At the DFT (PBEsol) level, HfZrO4 [I41/a] shows an isotropic average of the lattice thermal conductivity tensor at 300 K of 3.788 W/m-K, a lattice thermal conductivity perpendicular to the c axis at 300 K of 4.055 W/m-K, a lattice thermal conductivity parallel to c (300 K) of 3.255 W/m-K and a lattice thermal conductivity (κ_xx + κ_yy + κ_zz)/3 at 300 K with one isotope per element of 3.793 W/m-K.
According to DFT (PBEsol), cubic gallium arsenide has an isotropic average of the lattice thermal conductivity tensor at 300 K of 37.78 W/m-K and a lattice thermal conductivity (κ_xx + κ_yy + κ_zz)/3 at 300 K with one isotope per element of 38.56 W/m-K. In experiments on GaAs (F-43m), the thermal conductivity is 0.45 W/(cm K), or 45 W/(m K) (n-type).
According to PET-MAD-S 1.6+D3(BJ) (machine-learned potential), AlBN2 [Pmn21] (-1% biaxial strain in the (001) plane) has an isotropic average of the lattice thermal conductivity tensor at 300 K of 86.61 W/m-K and a lattice thermal conductivity (κ_xx + κ_yy + κ_zz)/3 at 300 K with one isotope per element of 88.58 W/m-K.
According to PET-MAD-S 1.6 (machine-learned potential), monoclinic hafnium oxide [P2₁/c] (at 2 GPa) has an isotropic average of the lattice thermal conductivity tensor at 300 K of 13.26 W/m-K and a lattice thermal conductivity (κ_xx + κ_yy + κ_zz)/3 at 300 K with one isotope per element of 13.32 W/m-K. As measured, HfO2 (monoclinic, P21/c) at ambient pressure has a thermal conductivity of 1.67 W/(m K) (311 K).